Calculated properties

| compound | space group | case | method | result |
|---|---|---|---|---|
| GaTlFr2Cl6 | Fm-3m | - | GGA-PBEsol | lowest optical phonon frequency at Γ (imaginary shown as negative) 28.08 1/cm; mean clamped-ion dielectric constant 3.718; n∞ (orientational average) 1.928; ne − no 0.000 |
| BiSeO | I4/mmm | +2% axial strain in the [001] direction | GGA-PBEsol | lowest optical phonon frequency at Γ (imaginary shown as negative) 53.73 1/cm; κl,avg (300 K) 2.884 W/(m K); κ_lat ⊥ c at 300 K 3.479 W/(m K); κph ∥ c at 300 K 1.694 W/(m K); average lattice thermal conductivity of the isotopically pure crystal at 300 K 2.903 W/(m K) |
| Lu2YF3Br6 | C2/m | - | HSE06+D3(BJ) | lowest optical phonon frequency at Γ (imaginary shown as negative) 40.77 1/cm |
| TaTiSi2 | Pmc21 | - | PET-OMat-S (machine-learned potential) | lowest optical phonon frequency at Γ (imaginary shown as negative) 115.5 1/cm |
| CuAu2Sc3 | P4/mmm | - | GGA-PBEsol | lowest optical phonon frequency at Γ (imaginary shown as negative) 57.74 1/cm |
| Hf2Mo | Cmcm | - | MACE-MPA-0 (machine-learned potential) | lowest optical phonon frequency at Γ (imaginary shown as negative) 71.91 1/cm |
| ZrCo2P2 | I4/mmm | - | SOGGA | lowest optical phonon frequency at Γ (imaginary shown as negative) 163.3 1/cm |
| Ag3CuSi2Se6 | P1 | pressurized to 1.5 GPa | r²SCAN | lowest optical phonon frequency at Γ (imaginary shown as negative) 23.61 1/cm |
| NaLuBi2O6 | R3 | - | r²SCAN | lowest optical phonon frequency at Γ (imaginary shown as negative) 106.6 1/cm |
| Au2BaSiSe2Te2 | C2 | fixed BaAg2SiSe2Te2 cell | PET-OMat-S (machine-learned potential) | lowest optical phonon frequency at Γ (imaginary shown as negative) 10.88 1/cm |
| SrMgAl | P4/nmm | - | GGA-PBEsol | lowest optical phonon frequency at Γ (imaginary shown as negative) 87.79 1/cm; phonon contribution to the basal-plane electrical resistivity at 300 K 17.44 uOhm cm; phonon-limited electrical resistivity ρc at 300 K 82.69 uOhm cm; electron-phonon interaction constant lambda 0.290; mean free path of electrons at 300 K 7.902 nm |
| BaCa4Cd | P4/mmm | - | AM05 | lowest optical phonon frequency at Γ (imaginary shown as negative) 43.38 1/cm |
| SnGeSe4 | C2/m | +1.5% biaxial strain parallel to (100) | r2SCAN+D3(BJ) | lowest optical phonon frequency at Γ (imaginary shown as negative) 69.14 1/cm |
| WNb6Pd | I4/mmm | - | GGA-PBEsol | lowest optical phonon frequency at Γ (imaginary shown as negative) 116.8 1/cm; phonon contribution to the basal-plane electrical resistivity at 300 K 18.28 uOhm cm; phonon-limited electrical resistivity ρc at 300 K 29.06 uOhm cm; electron-phonon interaction constant lambda 0.438; mean free path of electrons at 300 K 5.842 nm |
| BiAuOS | Cmme | - | HSE | lowest optical phonon frequency at Γ (imaginary shown as negative) -33.54 1/cm |
| silver(I) sulfide | Cmcm | - | GGA-PBEsol | lowest optical phonon frequency at Γ (imaginary shown as negative) 27.97 1/cm |
| Mo2RhAl9 | P312 | - | GGA-PBEsol | lowest optical phonon frequency at Γ (imaginary shown as negative) 121.1 1/cm; phonon contribution to the basal-plane electrical resistivity at 300 K 42.63 uOhm cm; phonon-limited electrical resistivity ρc at 300 K 55.34 uOhm cm; electron-phonon interaction constant lambda 0.260; mean free path of electrons at 300 K 8.199 nm |
| Ni2NbTa3 | Fmm2 | - | r²SCAN | lowest optical phonon frequency at Γ (imaginary shown as negative) 80.65 1/cm |
| Hg3CdTe4 | I-42m | shear strain of +4.5% between the [001] and [110] directions | PET-OMat-S (machine-learned potential) | lowest optical phonon frequency at Γ (imaginary shown as negative) 21.76 1/cm |
| AlAg8 | I4/mmm | -1.5% biaxial strain parallel to (110) | SevenNet-l3i5 (machine-learned potential) | lowest optical phonon frequency at Γ (imaginary shown as negative) 75.57 1/cm |
| Hg2CdMgS4 | I-42m | - | r²SCAN | lowest optical phonon frequency at Γ (imaginary shown as negative) 27.74 1/cm |
| LuGaTe3 | Cmc21 | - | HSE06+D3(BJ) | lowest optical phonon frequency at Γ (imaginary shown as negative) 28.58 1/cm |
| Sn3Pt4Ti4Si | Pmm2 | - | r²SCAN | lowest optical phonon frequency at Γ (imaginary shown as negative) 77.69 1/cm; κl,avg (300 K) 13.30 W/(m K); average lattice thermal conductivity of the isotopically pure crystal at 300 K 13.52 W/(m K) |
| AgY2F8 | C2/m | - | HSE12 | lowest optical phonon frequency at Γ (imaginary shown as negative) 66.99 1/cm |